Compound	Space group	Case	Method	Remark	Result
Co3 Fe4 Ni9	P-4m2, tetragonal	Pd substituting for Ni (site 3 of 5), with 11.1% palladium	HSE12s	doubtful: the cell isn't fully relaxed	density of states within about 0.4 eV of the Fermi energy 0.291 states/eV per atom; spin polarisation of the electronic states near the Fermi level -18.71 %; net spin magnetic moment per cell 27.97 μ_B; largest local spin magnetic moment μ_spin 3.611 μ_B
Bi1 Sb4 Sc5	Immm, orthorhombic	Sn substituting for Sb (site 2 of 2), with 25% tin	WC	-	density of states within about 0.4 eV of the Fermi energy 0.365 states/eV per atom
L12 AuCu3	Pm-3m	-	r²SCAN+D3(BJ)+SOC	-	density of states within about 0.4 eV of the Fermi energy 0.274 states/eV per atom
Pd1 Ta5	P4/mmm, tetragonal	-	HSE06	-	density of states within about 0.4 eV of the Fermi energy 0.769 states/eV per atom
Al1 Au2 Mn1	P63/mmc, hexagonal	-	HSE06	-	density of states within about 0.4 eV of the Fermi energy 0.201 states/eV per atom; spin polarisation of the electronic states near the Fermi level 10.70 %; largest local spin magnetic moment μ_spin 4.571 μ_B
I3 O1 W1	P42/mnm, tetragonal	-	r2SCAN	-	density of states within about 0.4 eV of the Fermi energy 0.579 states/eV per atom
Ag12 Ga1 Zn3	P4/mmm, tetragonal	neutral Ag vacancy (site 5 of 5), periodic cell with 32 atoms	HSE06	-	density of states within about 0.4 eV of the Fermi energy 0.242 states/eV per atom
Hf4 S5 Se2 Te1	Cm, monoclinic	neutral Hf vacancy (next to 3 S, 1 Se and 2 Te), periodic cell with 24 atoms	r²SCAN+rVV10	doubtful: the average over energy may be far from the value at the Fermi level itself, and can even change the other way	density of states within about 0.4 eV of the Fermi energy 0.029 states/eV per atom